compound	symmetry	theory	result
Ba3P2O	Pbam, orthorhombic	r²SCAN+rVV10	average Ba Bader charge 1.34 e; average P Bader charge -1.28 e; average O Bader charge -1.45 e
Ba2InAl4Ge3	P-4m2	r2SCAN meta-GGA	average Ba Bader charge 1.22 e; average In Bader charge -0.97 e; average Al Bader charge 0.93 e; average Ge Bader charge -1.73 e
Ba3Fe3O8	Amm2	r²SCAN+U	average Ba Bader charge 1.58 e; average Fe Bader charge 1.80 e; average O Bader charge -1.27 e
BaTeSe3	Pnma, orthorhombic	r²SCAN+rVV10	average Ba Bader charge 1.51 e; average Te Bader charge 0.80 e; average Se Bader charge -0.77 e
TiPt5Zn4	P4/mmm, tetragonal	r2SCAN meta-GGA	average Ti Bader charge 1.49 e; average Pt Bader charge -0.82 e; average Zn Bader charge 0.65 e
LaBeGe2	Cmcm, orthorhombic	r2SCAN meta-GGA	average La Bader charge 1.49 e; average Be Bader charge 1.32 e; average Ge Bader charge -1.40 e
RhIr2	P4/mmm, tetragonal	r2SCAN meta-GGA	average Rh Bader charge 0.10 e; average Ir Bader charge -0.05 e
CaMgAgAu	F-43m, cubic	r2SCAN meta-GGA	average Ca Bader charge 1.37 e; average Mg Bader charge 1.48 e; average Ag Bader charge -1.08 e; average Au Bader charge -1.77 e
Na5Eu4Si4O16F	I-4, tetragonal	r2SCAN meta-GGA	average Na Bader charge 0.89 e; average Eu Bader charge 2.16 e; average Si Bader charge 3.30 e; average O Bader charge -1.59 e; average F Bader charge -0.84 e
Ag2Au4Sn3	C2/m, monoclinic	r2SCAN meta-GGA	average Ag Bader charge 0.16 e; average Au Bader charge -0.58 e; average Sn Bader charge 0.67 e
In(SeH)Se	Pc, monoclinic	r²SCAN+rVV10	average In Bader charge 1.10 e; average H Bader charge -0.05 e; average Se Bader charge -0.53 e
BaCaPb	Pnma	r2SCAN meta-GGA	average Ba Bader charge 1.16 e; average Ca Bader charge 1.30 e; average Pb Bader charge -2.45 e
BiGaO3	R3c, rhombohedral	r2SCAN meta-GGA	average Bi Bader charge 1.95 e; average Ga Bader charge 2.00 e; average O Bader charge -1.32 e
Sc2ZrTiO	P4/mmm, tetragonal	r2SCAN meta-GGA	average Sc Bader charge 1.15 e; average Zr Bader charge 0.13 e; average Ti Bader charge -0.87 e; average O Bader charge -1.56 e
YNiRuGa2	I-4m2	r2SCAN meta-GGA	average Y Bader charge 1.78 e; average Ni Bader charge -0.46 e; average Ru Bader charge -0.87 e; average Ga Bader charge -0.23 e
K2PtS15	Cc, monoclinic	r²SCAN+rVV10	average K Bader charge 0.85 e; average Pt Bader charge 0.49 e; average S Bader charge -0.15 e